First-principles data

HSE06 ΔSCF on r2SCAN+rVV10 geometries run on α-cristobalite SiO2 (101) with silanol number α_OH = 4.9 nm⁻² (single silanols), surface O atom (bonded to H and Si, and to Co of the adsorbate; level with the adsorbate-free surface's top heavy atom) beside the adsorbed product of the step O-Co(C5H5)* + HCOOH → O-Co(O2CH)* + CpH (earlier: CoCp2 binds at O-H and loses Cp as CpH), surface concentration Γ = 0.61 nm⁻² (remark: its lab check passed, but had no case like this; the product may have lower forms) finished: E_B(O 1s) (adsorbate-free surface E_vac = 0, calibrated to one experimental line) = 539.69 eV, ΔBE(O 1s) vs. the substrate peak = 1.73 eV